[r²SCAN+rVV10] Sr2PdCuAs2 (P-6m2), (11-20) surface, 4.2 Å film: WF = 3.57 eV
[DFT-PBEsol] Sc2Ta3C4 (C2/m), (001) surface, 13.7 Å film: WF = 2.65 eV
[MVS] CaMgZn2Al (I-4m2), (100) surface, 6.3 Å film: WF = 3.39 eV
[rev-vdW-DF2] WReS2Se2 (Cm), sheet, 1 layer (remark: doubtful): WF = 4.45 eV
[DFT-r2SCAN] Fe3Ga, (10-10) film, about 13 Å thick: WF = 4.50 eV
[MS-B86bl] Pt4NiCu5, thin film exposing the (100) face, approximately 13 Å thick, indexed in the ordered unit cell, with Ag on the outermost Cu sites: WF = 4.57 eV
[optB86b-vdW] NiAs-type IrSb(11-20) surface, thickness t = 12.0 Å: WF = 5.00 eV
[DFT-r2SCAN] YNi2Ge, thin film exposing the (10-10) face, approximately 10 Å thick, indexed in the ordered unit cell, with Au on the outermost Ni sites: WF = 3.67 eV
[DFT-r2SCAN] CsCl-type ScCo(110) surface, thickness t = 8.7 Å: WF = 4.08 eV
[DFT-HSE06] monoclinic CoGe2 (cobalt digermanide) (C2/m), (100)-oriented surface, thickness t = 7.2 Å: WF = 4.66 eV
[DFT (LDA)] WPt4Cu3 (I4/mmm), (100) surface, 5.8 Å film: WF = 5.29 eV
[rev-vdW-DF2] tetragonal La2IrRhB2N2(001) surface (P-4m2), thickness t = 15.0 Å: WF = 2.41 eV
[DFT-PBEsol] tetragonal MnNi2Ga3(101) surface (P4/mmm), thickness t = 10.5 Å: WF = 4.42 eV
[DFT-r2SCAN] fluorite-type platinum dialuminide(311) surface, thickness t = 10.7 Å: WF = 4.38 eV
[PBEsol+SOC] DyOF (R-3m), (0001) surface, 6.3 Å film: WF = 4.58 eV
[DFT (LDA)] Ta5NbMo6 (Immm), (001) surface, 20.3 Å film: WF = 4.47 eV
[DFT (LDA)] trigonal PdSeS (P3m1), two-dimensional (2D) nanosheet, 5-layer-thick film (remark: doubtful): WF = 4.91 eV
[HSE12] orthorhombic Y2IrSi(010) surface (Amm2), thickness t = 4.1 Å: WF = 2.81 eV
[DFT-r2SCAN] trigonal Zr2N(10-10) surface (P-3m1), thickness t = 14.1 Å: WF = 3.17 eV
[DFT-r2SCAN] BaNiF6, (11-20) film, about 11 Å thick, with Br for the outermost F: WF = 5.06 eV
[DFT-HSE06] orthorhombic BaAg5Zn2(010) surface (Immm), thickness t = 7.6 Å: WF = 3.41 eV
[DFT (LDA)] tetragonal Zr2Ti2BiSb(100) surface (I4mm), thickness t = 7.9 Å: WF = 3.66 eV
[DFT-HSE06] hexagonal Zr6VGa2(10-10) surface (P-62m), thickness t = 6.5 Å: WF = 3.56 eV
[r²SCAN-L] Pd2Te2SeS, B-on-Se substitution in a sheet, site fraction 1/4 (remark: doubtful): WF = 6.11 eV
[DFT-r2SCAN] tetragonal CoPtCuAl5(110) surface (P4mm), thickness t = 10.0 Å: WF = 4.70 eV
[r²SCAN+SOC] tetragonal YScCu2(110) surface (P4/mmm), thickness t = 4.7 Å: WF = 3.30 eV
[DFT-PBEsol] orthorhombic YbMgGe(100) surface (Pnma), thickness t = 14.4 Å: WF = 2.37 eV
[DFT-r2SCAN] cubic MnRuNiGa(110) surface (F-43m), thickness t = 8.3 Å: WF = 4.56 eV
[DFT-HSE06] L12 TiIr3(111) surface (Pm-3m), thickness t = 4.4 Å: WF = 4.81 eV
[DFT-HSE06] tetragonal CaGe3(100) surface (I4/mmm), thickness t = 7.6 Å: WF = 3.50 eV
[DFT-r2SCAN] tetragonal Sc2AgGa(110) surface (P4/mmm), thickness t = 4.7 Å: WF = 3.83 eV
[WC] Rb2NbCl6 (Fm-3m), (111) surface, 17.2 Å film (remark: doubtful): WF = 3.89 eV